SrCd3GeS6 (Cc); DFT (r2SCAN); shear modulus of elasticity: 14 GPa; Young's modulus E: 37 GPa